| formula | theory | shortest bond from adsorbate N to surface Ir [Å] | N-N bond length within the adsorbate [Å] | N-H bond length within the adsorbate [Å] |
|---|---|---|---|---|
| NHN* on Ir(100) | rev-vdW-DF2 | 1.99 | 1.42 | 1.03 |